Simulation summary

Formula & System & Theory & Remark & Result \\
\hline
a-In–Ga–Zn–O with cation ratio In:Ga:Zn = 2:3:1 & O atom (bonded to 2 Ga and 1 Zn; 2.89 Å from the defect) at an O vacancy (charge 0; the missing O was bonded to 2 Ga and 1 Zn; nearest metals Ga at 1.6 Å, Ga at 1.7 Å, Zn at 2.7 Å, Ga at 3.4 Å and Zn at 3.5 Å) & HSE06 on r2SCAN geometries & such values missed their lab check; a learned potential made the glass & nuclear quadrupole coupling constant C_Q of ¹⁷O 6.25 MHz \\
rutile GeO$_2$ & substitutional W impurity at the Ge site, charge +1, spin 1/2, about D2h symmetry, nucleus: W with 6 O at 1.92 to 1.94 Å, part of the defect and with the most spin & DD-PBE0 on HSE06 geometries & transition-metal guests' couplings missed their lab check; much of the isotropic part may be the PAW potential's error; the PAW potential made test molecules' isotropic parts too large; the orbital term is left out, and may be large; the isotropic part lacks core polarization & A$_{iso}$(¹⁸³W) -116 MHz \\
Si vacancy defect near the (001) Si/Si$_4$O$_5$N$_2$ interface & Δz = 3.3 Å into Si from interface 2, site with coordination 4 (all Si) & HSE06 & one site in one model; includes a wider rearrangement of the stack; the carrier is trapped on other atoms nearby; its rebonding leaves an atom further out short of a bond; not converged with the cell's size; a broken-symmetry spin state; this method missed its lab check & E(0/-2) − E$_V$, with E$_V$ of amorphous Si$_4$O$_5$N$_2$ 3.33 eV; E$_C$ − E$_t$ (0/-2, a-Si$_4$O$_5$N$_2$) 2.68 eV \\
a-InGaZnO$_4$ & In atom (bonded to 6 O; 2.49 Å from the defect) at interstitial H (charge +1; as a hydroxyl; nearest metals Ga at 2.3 Å, In at 2.5 Å, Zn at 2.5 Å, In at 2.8 Å and In at 3.4 Å) & HSE06 on r2SCAN geometries & such values missed their lab check, which had only other elements; a learned potential made the glass; includes a lasting rearrangement of the glass; the sign means little, as η is near 1 & indium-115 quadrupolar coupling C_Q 250 MHz \\